Computed values

MACE-MPA-0 (machine-learned potential) predicts that SrYNO (P4/mmm) has a c44 of 76.86 GPa, a Poisson's ratio (Hill) of 0.199, a longitudinal acoustic velocity (polycrystalline average) of 6.446 km s⁻¹, a speed of sound (shear waves, polycrystal) of 3.951 km s⁻¹ and a Debye temperature Θ_D from the average sound velocity of 513.8 K.
r2SCAN+D3(BJ)-ATM predicts that Rb3K3OTe2 (Fmm2) has a hole effective mass m_h* harmonically averaged over directions of 0.729 m₀, a highest phonon frequency at q = 0 for the cell used in the calculation of 329.8 cm⁻¹ and a formation energy referenced to the Fm-3m phases of Rb6OTe2 and K6OTe2 of 4.245 meV/atom.
DFT (r2SCAN) predicts that Ag2HgGeTe4 (I-4) has an a of 6.422 Å, a c-axis lattice parameter of 12.54 Å, a density of 6.416 g/cm^3, a mean distance to the closest neighbouring atom of 2.694 Å, a minimum first-shell coordination distance d_min of Ge of 2.626 Å and a longest Ge bond length in the first coordination shell of 2.626 Å.
modified Tersoff (force field) gives 2H-Si (+3% (10-10) biaxial strain, out-of-plane dimension fixed) an energy relative to the unstrained structure of 25.99 meV/atom and a mean in-plane stress σ_∥ (positive = tensile) of 6.455 GPa.
DFT (LDA) predicts that GaSb3STe5 (R3m) (external pressure of 1 GPa) has a mean density of states in a window of roughly ±0.2 eV centred on E_F of 0.157 states/eV per atom.
hybrid DFT (HSE06) predicts that PdIn2 (Fm-3m) has a mean density of states in a window of roughly ±0.4 eV centred on E_F of 0.338 states/eV per atom.
DFT (r2SCAN) predicts that Rb2GaH5 (I4mm) has a wavenumber of the lowest-lying optical phonon at the Brillouin zone centre (negative if imaginary) of -310.7 cm⁻¹, a direction-averaged optical dielectric constant of 2.817 and a long-wavelength refractive index n_∞ averaged over polarisation directions of 1.678.
SevenNet-l3i5 (machine-learned potential) predicts that Ta2CoAl3 (R-3m) has a wavenumber of the lowest-lying optical phonon at the Brillouin zone centre (negative if imaginary) of 70.21 cm⁻¹.
DFT (PBEsol) gives ScNbB2 (Amm2) a mean atomic volume of 12.0 Å³/atom.
DFT (r2SCAN) predicts that powellite (CaMoO4) has a wavenumber of the lowest-lying optical phonon at the Brillouin zone centre (negative if imaginary) of 113.4 cm⁻¹.
DFT (PBEsol) predicts that Ir4PdAuZn6 (I4/mmm) (uniaxial strain ∥ [001]: -1%) has a wavenumber of the lowest-lying optical phonon at the Brillouin zone centre (negative if imaginary) of 64.92 cm⁻¹.
DFT (PBEsol) predicts that YNiHgSi2 (I-4m2) has a mean density of states in a window of roughly ±0.2 eV centred on E_F of 0.243 states/eV per atom, a G_Hill of 54.63 GPa, a modulus of elasticity (Hill average) of 142.5 GPa, a c11 of 178.3 GPa, a c12 of 76.01 GPa and a c13 of 95.38 GPa.
hybrid DFT (HSE06) gives TiSi5C6 (R3) a calculated lowest direct band-gap energy E_dir of 3.124 eV.
GW (G0W0 from r2SCAN) predicts that Ba3Mg2Cu2As4 (P-3m1) has a calculated lowest direct band-gap energy E_dir of 1.095 eV.
DFT (r2SCAN) gives BaAu (R-3m) an intraband plasma frequency ω_p (E ∥ ab) of 2.855 eV, a directionally averaged resistivity–mean free path product of 35.04 10⁻¹⁶ Ω m², an in-plane ρ_0 × λ (⊥ c) of 33.89 10⁻¹⁶ Ω m² and a ρλ product along [001] of 37.60 10⁻¹⁶ Ω m².
DFT (r2SCAN) gives RbTlSe (R3m) a calculated lowest direct band-gap energy E_dir of 1.971 eV.
DFT (r2SCAN) predicts that orthorhombic LaYO3 (external pressure of 9 GPa) has a mean atomic volume of 14.4 Å³/atom.
hybrid DFT (HSE06) gives Pb2CdSnTe4 (R3m) (+2% uniaxial strain along [0001]) a calculated band gap of 0.57 eV.
SevenNet-0 (machine-learned potential) predicts that Ta2Ag3Pd (Pm) has a compression modulus of 145 GPa.
vdW-DF-cx predicts that Ir3Zn (Cmmm) has a wavenumber of the lowest-lying optical phonon at the Brillouin zone centre (negative if imaginary) of 57.64 cm⁻¹.
DFT (PBEsol) gives CdHgZn2Te4 (P-42m) a hole effective mass m_h* harmonically averaged over directions of 0.093 m₀, a G_Hill of 18.18 GPa, a modulus of elasticity (Hill average) of 48.15 GPa, a c11 of 60.34 GPa and a c12 of 37.69 GPa.
DFT (r2SCAN) gives ZnMoO4 (I4_1/a) a density of 5.549 g/cm^3, a mean distance to the closest neighbouring atom of 1.827 Å, an a of 4.789 Å and an average nearest-neighbor distance around Zn (CN = 8) of 2.317 Å. Measurements on ZnMoO4 (P-1) find a density of 4.34 g/cm³.
DFT (PBEsol) predicts that DyAu3Ga2 (P6/mmm) (remark: doubtful: the run may have ended in a false, metastable or unconverged electronic or spin state) has a ΔH_f of -0.42 eV per atom.
DFT (PBEsol) predicts that PbSiO4 (I-4) (remark: without LO-TO splitting) has a highest optical phonon frequency at Γ of 891 cm⁻¹.